Relaxed structures from a DFT study of N2O adsorbed on bare Al(111)

They can include metastable forms and reference structures, such as a clean host or a free molecule. Learned potentials proposed many of the starting structures, and made any amorphous part.

A slab (Al64N2O), relaxed in r2SCAN+rVV10 with the first 32 atoms held:
67
Lattice="11.281 0 0 -5.6405 9.7697 0 0 0 24" pbc="T T F"
Al 0 1.628 5
Al 2.82 1.628 5
Al 5.641 1.628 5
Al 8.461 1.628 5
Al -1.41 4.071 5
Al 1.41 4.071 5
Al 4.23 4.071 5
Al 7.051 4.071 5
Al -2.82 6.513 5
Al 0 6.513 5
Al 2.82 6.513 5
Al 5.641 6.513 5
Al -4.23 8.956 5
Al -1.41 8.956 5
Al 1.41 8.956 5
Al 4.23 8.956 5
Al 1.41 0.814 7.303
Al 4.23 0.814 7.303
Al 7.051 0.814 7.303
Al 9.871 0.814 7.303
Al 0 3.257 7.303
Al 2.82 3.257 7.303
Al 5.641 3.257 7.303
Al 8.461 3.257 7.303
Al -1.41 5.699 7.303
Al 1.41 5.699 7.303
Al 4.23 5.699 7.303
Al 7.051 5.699 7.303
Al -2.82 8.141 7.303
Al 0 8.141 7.303
Al 2.82 8.141 7.303
Al 5.641 8.141 7.303
Al 2.796 0.011 9.595
Al 5.636 0.009 9.59
Al 1.408 2.442 9.596
Al -1.403 2.477 9.64
Al 4.217 2.461 9.59
Al 7.045 2.452 9.59
Al 2.824 4.892 9.599
Al 5.628 4.905 9.605
Al 1.422 7.32 9.598
Al 4.232 7.328 9.614
Al 7.035 7.336 9.601
Al 2.824 9.767 9.616
Al 5.629 9.769 9.612
Al -2.808 4.897 9.659
Al -0.016 4.883 9.657
Al -1.422 7.315 9.662
Al 0.018 1.578 11.925
Al 2.814 1.63 11.916
Al 5.632 1.639 11.904
Al 8.438 1.579 11.912
Al 1.431 4.049 11.898
Al 4.233 4.077 11.924
Al 7.022 4.054 11.881
Al 4.229 8.929 11.936
Al -1.417 9.02 11.859
Al 1.408 8.956 11.939
Al 2.834 6.5 11.957
Al 5.627 6.505 11.955
Al -2.895 6.575 11.966
Al 0.075 6.581 11.967
Al -4.234 8.961 11.95
Al -1.426 3.89 12.288
N -1.399 5.789 12.965
O -1.449 4.049 14.194
N -1.416 5.353 14.233

A slab (Al64N2O), relaxed in r2SCAN+rVV10 with the first 32 atoms held:
67
Lattice="11.281 0 0 -5.6405 9.7697 0 0 0 24" pbc="T T F"
Al 0 1.628 5
Al 2.82 1.628 5
Al 5.641 1.628 5
Al 8.461 1.628 5
Al -1.41 4.071 5
Al 1.41 4.071 5
Al 4.23 4.071 5
Al 7.051 4.071 5
Al -2.82 6.513 5
Al 0 6.513 5
Al 2.82 6.513 5
Al 5.641 6.513 5
Al -4.23 8.956 5
Al -1.41 8.956 5
Al 1.41 8.956 5
Al 4.23 8.956 5
Al 1.41 0.814 7.303
Al 4.23 0.814 7.303
Al 7.051 0.814 7.303
Al 9.871 0.814 7.303
Al 0 3.257 7.303
Al 2.82 3.257 7.303
Al 5.641 3.257 7.303
Al 8.461 3.257 7.303
Al -1.41 5.699 7.303
Al 1.41 5.699 7.303
Al 4.23 5.699 7.303
Al 7.051 5.699 7.303
Al -2.82 8.141 7.303
Al 0 8.141 7.303
Al 2.82 8.141 7.303
Al 5.641 8.141 7.303
Al 2.803 0.001 9.614
Al 8.471 0.007 9.59
Al 11.262 0.007 9.602
Al 1.389 2.449 9.616
Al 4.203 2.436 9.623
Al 7.04 2.446 9.617
Al 9.864 2.45 9.598
Al -2.825 4.925 9.645
Al -0.001 4.889 9.605
Al 2.801 4.884 9.614
Al 5.617 4.89 9.611
Al -4.215 7.321 9.647
Al -1.417 7.331 9.649
Al 1.404 7.319 9.59
Al 4.221 7.333 9.608
Al -0.01 9.765 9.6
Al 1.474 9 11.839
Al -0.013 1.649 11.934
Al 8.466 1.642 11.913
Al -1.428 4.05 11.895
Al 6.989 4.045 11.925
Al 4.181 4.06 11.934
Al 2.792 6.527 11.944
Al 5.585 6.5 11.935
Al -4.292 8.979 11.911
Al 4.226 8.959 11.93
Al 2.783 1.641 11.967
Al 5.625 1.629 11.952
Al 1.379 4.075 11.953
Al 0.022 6.498 11.953
Al -1.412 9.056 11.959
Al -2.941 6.42 12.296
N -1.345 7.456 13.039
O -2.816 6.435 14.187
N -1.738 7.183 14.283

A slab (Al64N2O), relaxed in r2SCAN+rVV10 with the first 32 atoms held:
67
Lattice="11.281 0 0 -5.6405 9.7697 0 0 0 24" pbc="T T F"
Al 0 1.628 5
Al 2.82 1.628 5
Al 5.641 1.628 5
Al 8.461 1.628 5
Al -1.41 4.071 5
Al 1.41 4.071 5
Al 4.23 4.071 5
Al 7.051 4.071 5
Al -2.82 6.513 5
Al 0 6.513 5
Al 2.82 6.513 5
Al 5.641 6.513 5
Al -4.23 8.956 5
Al -1.41 8.956 5
Al 1.41 8.956 5
Al 4.23 8.956 5
Al 1.41 0.814 7.303
Al 4.23 0.814 7.303
Al 7.051 0.814 7.303
Al 9.871 0.814 7.303
Al 0 3.257 7.303
Al 2.82 3.257 7.303
Al 5.641 3.257 7.303
Al 8.461 3.257 7.303
Al -1.41 5.699 7.303
Al 1.41 5.699 7.303
Al 4.23 5.699 7.303
Al 7.051 5.699 7.303
Al -2.82 8.141 7.303
Al 0 8.141 7.303
Al 2.82 8.141 7.303
Al 5.641 8.141 7.303
Al -0.002 0.007 9.628
Al 2.805 0.009 9.61
Al 5.625 0 9.607
Al -1.411 2.444 9.625
Al 1.402 2.441 9.628
Al 7.049 2.45 9.595
Al 4.202 2.453 9.607
Al 0.011 4.883 9.618
Al 2.822 4.874 9.607
Al 5.623 4.895 9.608
Al 8.454 4.885 9.597
Al -1.419 7.339 9.61
Al 1.419 7.322 9.615
Al 4.241 7.331 9.607
Al 7.029 7.346 9.609
Al 2.828 9.761 9.617
Al 8.458 1.628 11.947
Al 5.632 1.666 11.852
Al -1.411 4.073 11.947
Al 7.046 4.073 11.918
Al -2.857 6.502 11.863
Al 2.851 6.495 11.905
Al -0.008 1.633 11.963
Al 2.811 1.638 11.963
Al 1.408 4.067 11.975
Al 4.224 4.061 11.951
Al -0.005 6.464 11.97
Al 5.645 6.523 11.951
Al -4.244 8.959 11.963
Al -1.454 8.98 11.961
Al 1.451 8.985 11.966
Al 4.233 8.959 11.975
O 0.002 8.142 12.719
N 4.973 0.041 15.563
N 6.051 0.206 15.628

A slab (Al64N2O), relaxed in r2SCAN+rVV10 with the first 32 atoms held:
67
Lattice="11.281 0 0 -5.6405 9.7697 0 0 0 24" pbc="T T F"
Al 0 1.628 5
Al 2.82 1.628 5
Al 5.641 1.628 5
Al 8.461 1.628 5
Al -1.41 4.071 5
Al 1.41 4.071 5
Al 4.23 4.071 5
Al 7.051 4.071 5
Al -2.82 6.513 5
Al 0 6.513 5
Al 2.82 6.513 5
Al 5.641 6.513 5
Al -4.23 8.956 5
Al -1.41 8.956 5
Al 1.41 8.956 5
Al 4.23 8.956 5
Al 1.41 0.814 7.303
Al 4.23 0.814 7.303
Al 7.051 0.814 7.303
Al 9.871 0.814 7.303
Al 0 3.257 7.303
Al 2.82 3.257 7.303
Al 5.641 3.257 7.303
Al 8.461 3.257 7.303
Al -1.41 5.699 7.303
Al 1.41 5.699 7.303
Al 4.23 5.699 7.303
Al 7.051 5.699 7.303
Al -2.82 8.141 7.303
Al 0 8.141 7.303
Al 2.82 8.141 7.303
Al 5.641 8.141 7.303
Al -0.001 0.007 9.628
Al 2.805 0.009 9.614
Al 5.624 0.003 9.61
Al 1.403 2.439 9.628
Al 7.047 2.449 9.597
Al 9.869 2.443 9.624
Al 4.204 2.452 9.61
Al 0.01 4.882 9.613
Al 2.823 4.873 9.605
Al 5.624 4.895 9.608
Al 8.453 4.885 9.597
Al -1.42 7.341 9.61
Al 1.418 7.324 9.611
Al 4.242 7.332 9.605
Al 7.029 7.346 9.61
Al 2.828 9.762 9.616
Al 8.458 1.628 11.945
Al 5.632 1.666 11.864
Al -1.412 4.073 11.944
Al 7.045 4.074 11.92
Al -2.858 6.502 11.864
Al 2.851 6.495 11.896
Al -0.007 1.633 11.963
Al 2.811 1.638 11.966
Al 1.409 4.067 11.97
Al 4.224 4.061 11.952
Al -0.007 6.464 11.962
Al 5.646 6.523 11.952
Al -4.243 8.959 11.966
Al -1.454 8.981 11.966
Al 1.451 8.985 11.967
Al 4.233 8.959 11.974
O 0.003 8.14 12.718
N 0.679 6.489 15.497
N 1.389 7.256 15.816

A slab (Al64N2O), relaxed in r2SCAN+rVV10 with the first 32 atoms held:
67
Lattice="11.281 0 0 -5.6405 9.7697 0 0 0 24" pbc="T T F"
Al 0 1.628 5
Al 2.82 1.628 5
Al 5.641 1.628 5
Al 8.461 1.628 5
Al -1.41 4.071 5
Al 1.41 4.071 5
Al 4.23 4.071 5
Al 7.051 4.071 5
Al -2.82 6.513 5
Al 0 6.513 5
Al 2.82 6.513 5
Al 5.641 6.513 5
Al -4.23 8.956 5
Al -1.41 8.956 5
Al 1.41 8.956 5
Al 4.23 8.956 5
Al 1.41 0.814 7.303
Al 4.23 0.814 7.303
Al 7.051 0.814 7.303
Al 9.871 0.814 7.303
Al 0 3.257 7.303
Al 2.82 3.257 7.303
Al 5.641 3.257 7.303
Al 8.461 3.257 7.303
Al -1.41 5.699 7.303
Al 1.41 5.699 7.303
Al 4.23 5.699 7.303
Al 7.051 5.699 7.303
Al -2.82 8.141 7.303
Al 0 8.141 7.303
Al 2.82 8.141 7.303
Al 5.641 8.141 7.303
Al 5.652 0.004 9.604
Al 8.44 0.018 9.61
Al 11.271 0.013 9.61
Al 1.393 2.445 9.61
Al 4.238 2.435 9.614
Al 7.05 2.45 9.627
Al 9.856 2.451 9.614
Al -0.027 4.894 9.61
Al 2.816 4.892 9.597
Al 5.639 4.886 9.624
Al 8.454 4.882 9.628
Al -4.22 7.325 9.616
Al -1.408 7.315 9.605
Al 1.393 7.337 9.609
Al 4.222 7.327 9.598
Al -2.814 9.766 9.611
Al 1.401 4.109 11.864
Al 4.227 4.071 11.945
Al 2.815 6.516 11.92
Al 5.639 6.516 11.945
Al -1.379 8.938 11.893
Al 4.193 8.944 11.864
Al 5.642 1.632 11.971
Al 8.447 1.632 11.966
Al -0.045 1.654 11.966
Al 2.859 1.659 11.963
Al -1.42 4.08 11.966
Al 7.043 4.075 11.962
Al -2.822 6.51 11.973
Al -0.007 6.504 11.952
Al -4.237 8.906 11.965
Al 1.415 8.966 11.952
O 1.412 0.813 12.718
N 3.144 0.705 15.583
N -2.94 9.481 15.685

A slab (Al64N2O), relaxed in rev-vdW-DF2 with the first 32 atoms held:
67
Lattice="11.4311 0 0 -5.7155 9.8996 0 0 0 24.3192" pbc="T T F"
Al 0 1.65 5.066
Al 2.857 1.65 5.066
Al 5.716 1.65 5.066
Al 8.573 1.65 5.066
Al -1.429 4.125 5.066
Al 1.429 4.125 5.066
Al 4.286 4.125 5.066
Al 7.145 4.125 5.066
Al -2.857 6.6 5.066
Al 0 6.6 5.066
Al 2.857 6.6 5.066
Al 5.716 6.6 5.066
Al -4.286 9.075 5.066
Al -1.429 9.075 5.066
Al 1.429 9.075 5.066
Al 4.286 9.075 5.066
Al 1.429 0.825 7.4
Al 4.286 0.825 7.4
Al 7.145 0.825 7.4
Al 10.002 0.825 7.4
Al 0 3.3 7.4
Al 2.858 3.3 7.4
Al 5.716 3.3 7.4
Al 8.573 3.3 7.4
Al -1.429 5.775 7.4
Al 1.429 5.775 7.4
Al 4.286 5.775 7.4
Al 7.145 5.775 7.4
Al -2.857 8.249 7.4
Al 0 8.249 7.4
Al 2.858 8.249 7.4
Al 5.716 8.249 7.4
Al 2.845 0.004 9.72
Al 5.724 0.001 9.723
Al 1.441 2.464 9.722
Al 4.287 2.485 9.714
Al 7.152 2.475 9.725
Al 2.878 4.949 9.723
Al 5.718 4.964 9.73
Al 1.465 7.415 9.717
Al 4.303 7.421 9.741
Al 7.132 7.432 9.717
Al 5.713 9.896 9.74
Al -1.41 2.515 9.783
Al -0.001 4.937 9.78
Al -2.836 4.958 9.782
Al -1.43 7.402 9.791
Al 2.876 9.896 9.755
Al 7.151 4.09 12.044
Al -1.409 9.117 12.022
Al 0.048 1.571 12.103
Al 2.88 1.633 12.072
Al 5.736 1.639 12.074
Al 8.568 1.571 12.103
Al 1.464 4.084 12.053
Al 4.32 4.113 12.077
Al -2.911 6.644 12.115
Al 0.105 6.649 12.108
Al 2.9 6.566 12.121
Al 5.729 6.575 12.116
Al 4.307 9.029 12.111
Al -4.264 9.057 12.109
Al 1.452 9.051 12.12
Al -1.418 3.862 12.529
N -1.39 5.809 13.08
O -1.431 4.131 14.425
N -1.403 5.454 14.384

A slab (Al64N2O), relaxed in vdW-DF2 with the first 32 atoms held:
67
Lattice="11.5698 0 0 -5.7849 10.0198 0 0 0 24.6144" pbc="T T F"
Al 0 1.67 5.128
Al 2.892 1.67 5.128
Al 5.785 1.67 5.128
Al 8.678 1.67 5.128
Al -1.446 4.175 5.128
Al 1.446 4.175 5.128
Al 4.338 4.175 5.128
Al 7.231 4.175 5.128
Al -2.892 6.68 5.128
Al 0 6.68 5.128
Al 2.892 6.68 5.128
Al 5.785 6.68 5.128
Al -4.338 9.185 5.128
Al -1.446 9.185 5.128
Al 1.446 9.185 5.128
Al 4.338 9.185 5.128
Al 1.446 0.835 7.49
Al 4.338 0.835 7.49
Al 7.231 0.835 7.49
Al 10.124 0.835 7.49
Al 0 3.34 7.49
Al 2.892 3.34 7.49
Al 5.785 3.34 7.49
Al 8.678 3.34 7.49
Al -1.446 5.845 7.49
Al 1.446 5.845 7.49
Al 4.338 5.845 7.49
Al 7.231 5.845 7.49
Al -2.892 8.349 7.49
Al 0 8.349 7.49
Al 2.892 8.349 7.49
Al 5.785 8.349 7.49
Al 0.006 0.06 9.846
Al 1.476 2.482 9.831
Al 4.392 2.466 9.827
Al 2.949 4.988 9.799
Al 5.817 4.999 9.834
Al 1.476 7.488 9.849
Al 4.351 7.513 9.828
Al 7.181 7.546 9.789
Al -2.889 10.008 9.836
Al 8.69 4.984 9.896
Al -1.449 7.46 9.896
Al 0.029 9.953 9.904
Al 2.913 10.016 9.87
Al -1.412 2.538 9.971
Al 7.292 2.48 9.953
Al 0 4.98 9.951
Al 1.634 4.078 12.139
Al -3.11 6.782 12.137
Al 2.988 1.605 12.212
Al 4.484 4.144 12.197
Al 2.921 6.621 12.238
Al 5.707 6.733 12.182
Al 4.318 9.2 12.23
Al -4.41 9.321 12.205
Al 5.818 1.566 12.274
Al 7.292 4.159 12.342
Al -1.435 9.054 12.277
Al 8.623 1.515 12.405
Al -0.062 1.767 12.41
Al 0.063 6.516 12.37
Al 1.408 9.005 12.366
Al -1.844 3.613 13.648
N -0.852 5.369 13.645
N -0.906 5.415 14.924
O -1.598 4.282 15.377

A slab (Al64N2O), relaxed in rev-vdW-DF2 with the first 32 atoms held:
67
Lattice="11.4311 0 0 -5.7155 9.8996 0 0 0 24.3192" pbc="T T F"
Al 0 1.65 5.066
Al 2.857 1.65 5.066
Al 5.716 1.65 5.066
Al 8.573 1.65 5.066
Al -1.429 4.125 5.066
Al 1.429 4.125 5.066
Al 4.286 4.125 5.066
Al 7.145 4.125 5.066
Al -2.857 6.6 5.066
Al 0 6.6 5.066
Al 2.857 6.6 5.066
Al 5.716 6.6 5.066
Al -4.286 9.075 5.066
Al -1.429 9.075 5.066
Al 1.429 9.075 5.066
Al 4.286 9.075 5.066
Al 1.429 0.825 7.4
Al 4.286 0.825 7.4
Al 7.145 0.825 7.4
Al 10.002 0.825 7.4
Al 0 3.3 7.4
Al 2.858 3.3 7.4
Al 5.716 3.3 7.4
Al 8.573 3.3 7.4
Al -1.429 5.775 7.4
Al 1.429 5.775 7.4
Al 4.286 5.775 7.4
Al 7.145 5.775 7.4
Al -2.857 8.249 7.4
Al 0 8.249 7.4
Al 2.858 8.249 7.4
Al 5.716 8.249 7.4
Al 2.845 0.007 9.729
Al 4.27 2.479 9.734
Al 7.155 2.477 9.729
Al -2.854 4.942 9.732
Al 0.024 4.933 9.747
Al 2.874 4.928 9.732
Al 5.71 4.953 9.74
Al -1.429 7.431 9.734
Al 1.456 7.408 9.736
Al 4.314 7.421 9.732
Al 7.134 7.436 9.737
Al -0.006 9.894 9.729
Al 2.886 9.888 9.744
Al 0.01 0.002 9.754
Al -1.421 2.471 9.766
Al 1.432 2.466 9.755
Al 5.735 1.669 12.008
Al -2.865 6.573 12.022
Al 0.013 1.642 12.135
Al 2.872 1.642 12.121
Al 8.596 1.635 12.135
Al -1.405 4.111 12.136
Al 1.453 4.1 12.145
Al 4.31 4.098 12.116
Al 7.171 4.109 12.1
Al 0.021 6.521 12.125
Al 2.912 6.569 12.056
Al 5.75 6.593 12.116
Al -4.274 9.067 12.122
Al -1.456 9.088 12.113
Al 1.508 9.095 12.117
Al 4.32 9.066 12.144
O 0.031 8.234 12.838
N -0.624 9.895 15.8
N 6.18 0.141 15.868

A slab (Al64N2O), relaxed in vdW-DF2 with the first 32 atoms held:
67
Lattice="11.5698 0 0 -5.7849 10.0198 0 0 0 24.6144" pbc="T T F"
Al 0 1.67 5.128
Al 2.892 1.67 5.128
Al 5.785 1.67 5.128
Al 8.678 1.67 5.128
Al -1.446 4.175 5.128
Al 1.446 4.175 5.128
Al 4.338 4.175 5.128
Al 7.231 4.175 5.128
Al -2.892 6.68 5.128
Al 0 6.68 5.128
Al 2.892 6.68 5.128
Al 5.785 6.68 5.128
Al -4.338 9.185 5.128
Al -1.446 9.185 5.128
Al 1.446 9.185 5.128
Al 4.338 9.185 5.128
Al 1.446 0.835 7.49
Al 4.338 0.835 7.49
Al 7.231 0.835 7.49
Al 10.124 0.835 7.49
Al 0 3.34 7.49
Al 2.892 3.34 7.49
Al 5.785 3.34 7.49
Al 8.678 3.34 7.49
Al -1.446 5.845 7.49
Al 1.446 5.845 7.49
Al 4.338 5.845 7.49
Al 7.231 5.845 7.49
Al -2.892 8.349 7.49
Al 0 8.349 7.49
Al 2.892 8.349 7.49
Al 5.785 8.349 7.49
Al 2.875 0.009 9.839
Al 4.33 2.504 9.848
Al 2.921 4.973 9.843
Al -4.341 7.522 9.85
Al -1.444 7.517 9.842
Al 1.492 7.487 9.841
Al 4.385 7.508 9.842
Al -0.003 10.014 9.837
Al 0.013 0 9.873
Al -1.434 2.5 9.91
Al 1.452 2.495 9.874
Al 7.256 2.503 9.857
Al -2.878 4.992 9.86
Al 0.031 4.987 9.879
Al 5.792 5.007 9.854
Al 2.931 10.006 9.873
Al 5.823 1.677 12.152
Al -2.879 6.642 12.165
Al 2.976 6.631 12.184
Al 2.923 1.645 12.266
Al 8.716 1.644 12.342
Al 0.024 1.655 12.305
Al 1.492 4.128 12.325
Al 4.389 4.131 12.26
Al 7.281 4.146 12.271
Al -1.406 4.151 12.344
Al 0.044 6.56 12.302
Al 5.848 6.659 12.261
Al -4.304 9.171 12.266
Al -1.462 9.191 12.269
Al 1.572 9.202 12.286
Al 4.402 9.168 12.321
O 0.06 8.318 12.934
N -0.513 9.8 15.992
N 0.586 9.839 16.042
